First-principles data

LiNiPt2O6 (C2/m), (001) surface / RPBE (remark: on (001), next to Li and O) / RPBE energy of O2 fragments coadsorbed on neighboring sites 2.66 eV